First-principles data

1. V3Zn (space group Pm-3m), spins ferromagnetic: DFT-r2SCAN N(E) within ~0.4 eV of EF 0.875 states/eV per atom, near-EF spin polarization -8.47 %, maximum spin magnetic moment on a single atom 0.528 Bohr magnetons
2. monoclinic CrTa4NbB6 (space group P2/m), keeping the CrTa4NbC6 lattice: MS1 N(E) within ~0.4 eV of EF 0.251 states/eV per atom